LiDy4MgHfTaO12 [P-1, No. 2] by HSE06 (remark: 4f levels left out) → calculated smallest direct gap 5.74 eV
Sr2Bi2CuTi3O12(110) slab [C2, No. 5] by r2SCAN → surface energy per unit area 0.9 J/m2